{"formula": "Al₄N₃As", "sg": "Pmm2, #25", "xc": "DFT (LDA)", "energy of formation [eV/atom]": -1.21}
{"formula": "NaAlSnSe4", "sg": "I-4", "xc": "MS1", "energy of formation [eV/atom]": -0.81}